Simulation summary

With r²SCAN+rVV10, we obtain for the etch step (*O)3SiF + CHF3(g) → (*O)2SiF2 + *OCHF2 (CHF3 breaking the Si-O back bond) on amorphous SiO2 with 4.1 OH per nm² (at the Si that starts bonded to F at 1.58, O at 1.60, O at 1.61 and O at 1.63 Å, whose 1.63 Å bond breaks, 1.45 nm² cell) (remark: one patch of a glass that a learned potential made; one site of one small amorphous model; the reference surface relaxed to a lower form; the saddle may be that of another motion; the surface is metastable, as it has a lower form; charges from the smooth valence density) a Bader charge Q_B (reacting O, TS) of -1.61 e, a Bader charge Q_B (reacting Si, TS) of 3.27 e, a Bader charge Q_B (reacting C, TS) of 1.59 e and a Bader charge Q_B (reacting F, TS) of -0.83 e.
With r²SCAN+rVV10, we obtain for the reaction Hf(NEtMe)4 → HfC12H32N4(H)* (in which the surface's O-H bond parts, with what it took from the surface in brackets; Hf(NEtMe)4 = tetrakis(ethylmethylamido)hafnium) at a full inhibitor layer of trimethoxy(propyl)silane (bound by Si(nPr)(OMe)3 + H* → SiC5H13O2* + CH4O; 2.5 per nm²) on amorphous HfO2 with 6.7 OH per nm² (1.19 nm² cell) (remark: an unconfirmed saddle; one patch of a glass that a learned potential made) a q_B(reacting O, TS) from Bader charge analysis of -1.32 e, a q_B(reacting H, TS) from Bader charge analysis of 0.55 e, a q_B(reacting Hf, TS) from Bader charge analysis of 2.46 e and a q_B(reacting N, TS) from Bader charge analysis of -1.17 e.